Simulation summary

* Cl-covered Si(001)-2×1, strained by +3.0% in its plane, reaction Sn (second layer) + Si (top layer) → Sn (top layer) + Si (second layer) (direct exchange between the top two layers; the two bonded atoms swap places directly, with no adatom or vacancy to help), 2.51 nm² cell: r2SCAN+rVV10 (remark: not checked against measurements) forward reaction barrier, E_a,fwd 3.35 eV, reverse barrier 3.25 eV
* β-Si₃N₄(0001) surface with 6.0 F atoms and 6.0 NH groups per nm², etch step (*N)2(*NH)SiF + HF(g) → (*N)2SiF2···*NH2 (HF adding across the Si-N back bond (to *NH)), lateral cell size: 1.50 nm²: r2SCAN+rVV10 (remark: this method missed its lab check on barriers) E(TS) − E(adsorbed reactants) 1.10 eV, transition state energy E_TS referenced to the free reactants 0.85 eV, reverse barrier 0.72 eV
* clean Pt(111), reaction Mo(MeCp)(CO)2(NO) → C8H6MoNO3* + H* (by C-H scission; Mo(MeCp)(CO)2(NO) = dicarbonyl(methylcyclopentadienyl)(nitrosyl)molybdenum), 1.07 nm² periodic slab model: optB88-vdW//r2SCAN+rVV10 (remark: r2SCAN+rVV10 missed its lab check on barriers; its electronic state is in doubt) E_TS − E_IS, with the adsorbed state as initial state (IS) 0.93 eV, ΔE_TS (vs. separated reactants) -1.81 eV
* clean GaN(101̄0) surface, etch step Br2(g) → Br (on 1 Ga) + Br (on 1 N) (Br2 breaking its Br-Br bond), lateral cell size: 0.99 nm²: HSE06-D3(BJ)//r2SCAN+rVV10 (remark: not checked against measurements; a lower path may exist) E(TS) − E(adsorbed reactants) 0.11 eV, transition state energy E_TS referenced to the free reactants -1.21 eV, reverse barrier 1.01 eV
* Cu2O(100) with 5.6 bridging OH per nm² (a model of copper's native oxide), carrying the product of O-H* + Ru(PhEt)(Et-chd) → O-Ru(PhEt)(Et-chd·H)*, reaction Ru(PhEt)(Et-chd·H)* + H2 → RuH(PhEt)(Et-chd·H)* + H* (with that H on an atom that held the fragment), 1.43 nm² cell: HSE06-D3(BJ)//r2SCAN+rVV10 (remark: not checked against measurements; a lower path may exist) E_TS − E_IS, with the adsorbed state as initial state (IS) 1.20 eV, ΔE_TS (vs. separated reactants) 1.07 eV
* low-cristobalite SiO₂(101) carrying 4.9 single silanol (≡Si–OH) sites per nm², etch step (*O)3Si(CF3) + HF(g) → (*O)2SiF(CF3) + *OH (HF breaking the Si-O back bond), lateral cell size: 1.63 nm²: rev-vdW-DF2//r2SCAN+rVV10 (remark: r2SCAN+rVV10 missed its lab check on barriers) E(TS) − E(adsorbed reactants) 1.36 eV, transition state energy E_TS referenced to the free reactants 0.90 eV, reverse barrier 1.23 eV
* clean W(110), reaction AlEt3 → C6H14Al* + H* (by C-H scission; AlEt3 = triethylaluminium), 1.13 nm² periodic slab model: r2SCAN+rVV10 (remark: this method missed its lab check on barriers; a lower path may exist; a lower, reacted state exists) E_TS − E_IS, with the adsorbed state as initial state (IS) 0.36 eV
* amorphous TiO2 with 4.1 OH per nm², reaction Mo(CO)6 → Mo(CO)5* + CO, 1.46 nm² cell: rev-vdW-DF2//r2SCAN+rVV10 (remark: r2SCAN+rVV10 missed its lab check on barriers; one patch of a glass that a learned potential made) E_TS − E_IS, with the adsorbed state as initial state (IS) 1.29 eV, ΔE_TS (vs. separated reactants) 0.76 eV
* hydrogenated amorphous silicon carbonitride (SiCN:H) with 21% H (modelled as Si46N32C26H28), reaction Si-H + NH3 → Si-NH2 + H2 of one molecule with one Si-H bond, at the bond with the lowest transition state found: r2SCAN on r2SCAN+rVV10 geometries (remark: barely checked against measurements; the glass is a bond-switching model; this glass's gap and easiest reactions may be those of defects; probably about 0.2 eV too low, to judge by coupled cluster on molecules) barrier height from the molecule's lowest-energy configuration adjacent to the bond 1.02 eV
* amorphous HfO₂ film surface with an areal OH density of 6.7/nm², reaction BuSH → SBu* + H* (by S-H scission; BuSH = butanethiol), 1.19 nm² periodic slab model: r2SCAN+rVV10 (remark: this method missed its lab check on barriers; one patch of a glass that a learned potential made) E_TS − E_IS, with the adsorbed state as initial state (IS) 0.27 eV, ΔE_TS (vs. separated reactants) -0.84 eV
* TiN(111) ending in a complete oxygen layer at the would-be nitrogen sites, with every third O atom bonded to H, reaction butanal → C4H7O* + H* (by C-H scission), 0.93 nm² periodic slab model: RPBE//r2SCAN+rVV10 (remark: r2SCAN+rVV10 missed its lab check on barriers; a lower path may exist) E_TS − E_IS, with the adsorbed state as initial state (IS) 3.55 eV, ΔE_TS (vs. separated reactants) 3.66 eV
* Si(100)-(2×1), with one H on each dimer atom, reaction Si-H* + Hf(NEtMe)4 → Si-Hf(NEtMe)3* + HNEtMe (ligand exchange on a hydrogen-ended surface), 1.18 nm² cell: r2SCAN+rVV10 (remark: not checked against measurements; a lower path may exist; crowded by its periodic images) surface reaction barrier from the adsorbed reactant, E_act 0.60 eV, relative energy of the transition state (zero = separated reactants) -0.21 eV, reverse barrier height with respect to the products in their adsorbed state 0.14 eV
* B-doped silica glass with B/Si = 4/15 (simulated as Si₃₀B₈O₇₂), reaction B-O + NH3 → B-NH2 + H-O of one molecule with one B-O bond, single representative site, bond length 1.36 Å, bond angle 145° at the leaving O, nearest neighbors 3 O for the attacked B and 1 B and 1 Si for the leaving O: r2SCAN on r2SCAN+rVV10 geometries (remark: barely checked against measurements; the glass is a bond-switching model; other bonds change too; probably about 0.2 eV too low, to judge by coupled cluster on molecules; includes the molecule's move from another atom, where it may react more easily) barrier height from the molecule's lowest-energy configuration adjacent to the bond 1.82 eV
* hydroxylated α-Al2O3(0001), with 5.1 terminal OH and 5.1 bridging OH per nm², reaction O-H* + HfCl4 → O-HfCl3* + HCl (first ligand exchange), computational cell spanning 1.37 nm^2: HSE06-D3(BJ)//r2SCAN+rVV10 (remark: r2SCAN+rVV10 missed its lab check on barriers; a higher saddle may lie on the way; other bonds change too) E(TS) − E(adsorbed reactants) 1.54 eV, overall kinetic barrier (largest E_later − E_earlier over all pairs of states, counting desorption) 1.54 eV
* chlorine-terminated Si(001)-2×1 surface, reaction AsH3(g) + Cl* → AsH2* + HCl(g) (exchange with a surface group; the two bonds swap partners) at a surface Ge atom next to Si, computational cell spanning 2.36 nm^2: rev-vdW-DF2//r2SCAN+rVV10 (remark: not checked against measurements) E(TS) − E(adsorbed reactants) 0.77 eV, transition state energy E_TS referenced to the non-interacting reactants 0.63 eV, back-reaction barrier from the surface-bound products 0.48 eV
* clean Si(001)-(2×1) with one As substituted at the closest like top-layer site that is not bonded to the reaction site, reaction AsH3(g) → AsH2* + H* (dissociative adsorption) at the two atoms of one dimer (bare Si and bare Si), 2.36 nm² simulation cell: r2SCAN+rVV10 (remark: this method missed its lab check on barriers; a lower path may exist; the adsorbed state is at another site) surface reaction barrier from the adsorbed reactant, E_act 0.65 eV
* 4H-SiC(112̄0), otherwise H-terminated, reaction NH3(g) → NH2* + H* (dissociative adsorption; NH2 goes to the Si atom and H to the C atom) at two bonded surface atoms (bare Si and bare C), 1.07 nm² simulation cell: HSE06-D3(BJ)//r2SCAN+rVV10 (remark: r2SCAN+rVV10 missed its lab check on barriers) surface reaction barrier from the adsorbed reactant, E_act 0.54 eV, relative energy of the transition state (zero = separated reactants) -1.05 eV, reverse barrier 2.44 eV
* bare Ta(110), etch step HCl(g) → Cl (on 3 Ta) + H (on 3 Ta) (HCl breaking its H-Cl bond), 1.23 nm² cell: r2SCAN+rVV10 (remark: not checked against measurements; no saddle was found) reaction barrier with respect to the path's starting point 0.00 eV
* H₁₂Si₁₀₈ model of a-Si:H with 10% H, reaction Si-H + H2 → Si-H + H2 of one molecule with one Si-H bond, reaction at the bond whose TS lies lowest of those examined: r2SCAN+rVV10 (remark: barely checked against measurements; a learned potential made the glass; probably about 0.2 eV too low, to judge by coupled cluster on molecules; a higher saddle may lie on the way) barrier height from the molecule's lowest-energy configuration adjacent to the bond 2.02 eV
* hydroxylated monoclinic ZrO2(-111), with 4.5 bridging OH per nm², reaction O-H* + SiMe2(NMe2)2 → O-SiMe2(NMe2)* + HNMe2 (SiMe2(NMe2)2 = bis(dimethylamino)dimethylsilane), 1.33 nm² cell: HSE06-D3(BJ)//r2SCAN+rVV10 (remark: r2SCAN+rVV10 missed its lab check on barriers; includes a rearrangement of the surface) E_TS − E_IS, with the adsorbed state as initial state (IS) 1.08 eV
* InN(0001) with adsorbed H, reaction Mg(C5H5)2(g) + H* → MgC5H5* + C5H6(g) (exchange with a surface group; the molecule's C atom bonds to the surface group's H atom, and the rest of the molecule stays on the surface) at a surface In atom, 3/4 ML H, 1.30 nm² supercell: r2SCAN+rVV10 (remark: not checked against measurements) transition-state energy relative to an intermediate 1.27 eV, relative energy of the transition state (zero = separated reactants) 0.09 eV, E_a,rev (from an intermediate) 0.79 eV, overall kinetic barrier for reaction and desorption (largest cumulative climb between any state and a later one) 1.27 eV
* clean Mo(110), reaction tBuCOOH → C5H9O* + O* + H* (in which further bonds part too; tBuCOOH = pivalic acid), 1.12 nm² periodic slab model: optB88-vdW//r2SCAN+rVV10 (remark: r2SCAN+rVV10 missed its lab check on barriers) E_TS − E_IS, with the adsorbed state as initial state (IS) 0.50 eV, ΔE_TS (vs. separated reactants) -1.44 eV
* otherwise H-covered Ge(001)-2×1, reaction SiH3Cl(g) → SiH2Cl* + H* (dissociative adsorption) at the two atoms of one dimer (bare Ge and bare Ge), 2.56 nm² cell: r2SCAN+rVV10 (remark: this method missed its lab check on barriers) surface reaction barrier from the adsorbed reactant, E_act 0.40 eV, relative energy of the transition state (zero = separated reactants) 0.00 eV, reverse barrier 1.76 eV, overall barrier height, largest energy difference between any state and a later, higher one 0.40 eV
* Cu(100) with its terrace covered by 3.9 Cl per nm², etch step *CuCl + *Cl → CuCl2(g) (the Cu is an adatom, and takes Cl from the terrace), in-plane supercell area: 1.01 nm2: rev-vdW-DF2//r2SCAN+rVV10 (remark: not checked against measurements; a higher saddle may lie on the way) ΔE‡ 0.16 eV, energy barrier of the back reaction from the adsorbed products 0.29 eV
* α-AlF₃(011̄2) with an added AlF₃ monomer, ligand transfer F* + NbCl5 → Cl* + NbFCl4, which hands Cl to the added Al atom (originally bonded to 5 F), in-plane supercell area: 1.92 nm2: HSE06-D3(BJ)//r2SCAN+rVV10 (remark: r2SCAN+rVV10 missed its lab check on barriers; a higher saddle may lie on the way; a lower path may exist; the barrier may be largely the molecule's release from another site) forward activation barrier starting from the adsorbed reactant 1.57 eV, apparent activation barrier relative to the separated reactants -0.17 eV, energy barrier of the back reaction from the adsorbed products 1.31 eV, overall barrier height with desorption, max(E_j − E_i) for state j after state i 1.83 eV
* clean β-Ga₂O₃(010), ligand transfer O* + NbF5 → O-NbF4* + F*, which hands F to a top Ga atom (originally bonded to 3 O), in-plane supercell area: 1.37 nm2: r2SCAN+rVV10 (remark: not checked against measurements; a higher saddle may lie on the way; a ligand has nearly transferred in the adsorbed state; the saddle may be that of another motion; the surface is metastable, as it has a lower form) forward activation barrier starting from the adsorbed reactant 0.21 eV
* clean Si(001)-(2×1) with one Sb substituted at the closest like top-layer site that is not bonded to the reaction site, reaction Si2H6(g) → Si2H5* + H* (dissociative adsorption) at the two atoms of one dimer (bare Si and bare Si), 2.36 nm² simulation cell: r2SCAN+rVV10 (remark: this method missed its lab check on barriers) surface reaction barrier from the adsorbed reactant, E_act 0.16 eV, relative energy of the transition state (zero = separated reactants) -0.43 eV, reverse barrier 2.18 eV, overall barrier height, largest energy difference between any state and a later, higher one 0.16 eV
* H-terminated Si(001)-(2×1) with a subsurface P neighbour (one atom, just below the reaction site), reaction GeH4(g) + H* → GeH3* + H2(g) (exchange with a surface group; the molecule's Ge atom gives one of its own H atoms to the leaving group, and takes the surface's) at a surface Si atom, 2.36 nm² simulation cell: RPBE//r2SCAN+rVV10 (remark: not checked against measurements; the saddle covers only part of the step) surface reaction barrier from the adsorbed reactant, E_act 1.99 eV, relative energy of the transition state (zero = separated reactants) 2.17 eV, overall kinetic barrier for reaction and desorption (largest cumulative climb between any state and a later one) 2.17 eV
* a-MoO₃ surface (4.1 OH nm⁻²) representing the native oxide of molybdenum, reaction O-H* + HfCpCl3 → O-HfCl3* + CpH (HfCpCl3 = trichloro(cyclopentadienyl)hafnium), 1.46 nm² periodic slab model: r2SCAN+rVV10 (remark: this method missed its lab check on barriers; one patch of a glass that a learned potential made) E_TS − E_IS, with the adsorbed state as initial state (IS) 1.49 eV, ΔE_TS (vs. separated reactants) 0.36 eV
* bare amorphous InGaZnO4, reaction AlMe2* → AlMe* + Me* (further dissociation; following AlMe3 → AlMe2* + Me*; the grafted Al is bonded to two O of the surface), 1.16 nm² simulation cell: HSE06-D3(BJ)//r2SCAN+rVV10 (remark: not checked against measurements; one patch of a glass that a learned potential made) forward reaction barrier, E_a,fwd 0.36 eV, reverse barrier 0.88 eV